tetragonal KLaZrSnO₆ (space group #82), (110) in-plane biaxial strain of +1%
functional: r2SCAN
strain normal to the (110) plane: -0.686 %

rhombohedral NiGaSi₂O₆ (space group #146)
functional: CHGNet 0.3.0 (machine-learned potential)
lowest optical phonon at the zone centre (negative if imaginary): 153.8 cm⁻¹

trigonal ordered In₀.₈₇₅Ga₀.₁₂₅Se₀.₅S₀.₅ (space group #156), under uniaxial strain of -1.5% in the [0001] direction
functional: HSE06+D3
volume: 27.6 Å³/atom

rhombohedral Hf₅Si₂N₃ (space group #166)
functional: PET-OMat-S (machine-learned potential)
lowest optical phonon at the zone centre (negative if imaginary): 55.70 cm⁻¹

trigonal SnGe₄Si₇ (space group #156)
functional: PET-MAD-S 1.6 (machine-learned potential)
energy of formation: 0.05 eV/atom

monoclinic InB₃N₃Sb (space group #8)
functional: HSE06
remark: doubtful: it relaxed to a cell whose proportions differ from the given one's by over 8%
energy of formation: -0.76 eV/atom

cubic ordered Hf₀.₅Zr₀.₅Rh₂ (space group #216)
functional: SevenNet-l3i5 (machine-learned potential)
volume: 16.7 Å³/atom

orthorhombic CaSi₂O₅ (space group #63)
functional: PBEsol
remark: doubtful
hole mass (harmonic mean over directions): 1.562 m_e

trigonal InBAs₂ (space group #156), lattice fixed to that of InBP₂
functional: PBEsol
density of states within about 0.2 eV of the Fermi level: 0.227 states/eV per atom

orthorhombic Zr₃Ge₄ (space group #63), (100) in-plane biaxial strain of +2%
functional: PBEsol
computed band gap: 0.00 eV

monoclinic La₃Cu₂Zn₄ (space group #12)
functional: PBEsol
density of states within about 0.2 eV of the Fermi level: 0.766 states/eV per atom
shear modulus (Hill average): 24.12 GPa
Young's modulus (Hill average): 64.09 GPa
Poisson's ratio (Hill average): 0.329
longitudinal speed of sound in a polycrystal: 3.640 km/s
transverse speed of sound in a polycrystal: 1.839 km/s

CsNiO2 (space group Cmcm), spins alternating (001) planes
functional: HSE06
net moment: 0.00 μB/atom

AsH4Br (space group P4/nmm)
functional: rev-vdW-DF2
volume: 13.7 Å³/atom

trigonal In₂Al₄N₃As₃ (space group #156), lattice fixed to that of Ga₂Al₄N₃As₃
functional: HSE06
density of states within about 0.4 eV of the Fermi level: 0.049 states/eV per atom

trigonal TaW₂S₂Se₄ (space group #156)
functional: r²SCAN+rVV10
volume: 20.3 Å³/atom

In2S2Te (space group R3m), -0.75% uniaxial strain along [0001]
functional: HLE17
density of states within about 0.2 eV of the Fermi level: 0.239 states/eV per atom

Y2MoCo2 (space group Immm)
functional: PET-OMat-S (machine-learned potential)
remark: without LO-TO splitting
top optical phonon: 213 cm-1

orthorhombic ordered Zr₀.₅Ti₀.₅AsSe (space group #44)
functional: vdW-DF-cx
density of states within about 0.4 eV of the Fermi level: 0.231 states/eV per atom

cubic K₄HF₃ (space group #221)
functional: evGW0@PBEsol
computed band gap: 7.75 eV

monoclinic ordered Mg₀.₅Zn₀.₅O (space group #12)
functional: PBEsol
computed band gap: 2.11 eV
measured: Mg0.5Zn0.5O (alloy): band gap 4.5 eV (film)

orthorhombic NbCu₂ (space group #71)
functional: MS-PBEl
energy of formation: 0.10 eV/atom

orthorhombic GeBi₃O₇ (space group #20)
functional: r2SCAN
computed band gap: 0.00 eV

monoclinic AlBiS (space group #12), lattice fixed to that of InBiS
functional: r²SCAN+D3(BJ)
mean distance to the nearest neighbour: 2.446 Å
mean distance from the Al site to its 4 nearest neighbours: 2.467 Å

orthorhombic BaOsN₃ (space group #26), lattice fixed to that of BaFeN₃
functional: mBEEF
density of states within about 0.2 eV of the Fermi level: 0.233 states/eV per atom